Within r²SCAN+rVV10 on r²SCAN geometries, (110) cleavage with H occupying interstitial sites on the fracture plane in GaAs (F-43m, no. 216) (4.4 H nm⁻² = 1 H per 2D primitive cell, cell charge q = 0, layer spacing d = 2.00 Å at the cut, both sides (Ga + As)-terminated) (remark: not checked against measurements; the guests' form in the crystal is probably only metastable) is found to have a change in the relaxed work of separation per H atom (its segregation energy from the crystal to the new surface, negative if it embrittles) of -1.26 eV, a relative change in the relaxed work of separation (from the pure crystal's) of -52.1 % and a relaxed work of separation (both faces together) of 0.815 J/m².